Calculated properties

When YSc2Ga2N5 in R3m (keeping the YSc2In2N5 lattice) is calculated with LDA, the hole effective mass (harmonic mean over directions) is 0.610 m_0.